* underdense amorphous InGaZnO4 of density 5.24 g/cm³, Zn atom (bonded to 4 O at 1.90 to 2.10 Å), pristine structure from quench run 8: r²SCAN (remark: such values missed their lab check; a learned potential made the glass) C_Q(⁶⁷Zn) -22.8 MHz, electric-field-gradient (EFG) asymmetry η 0.40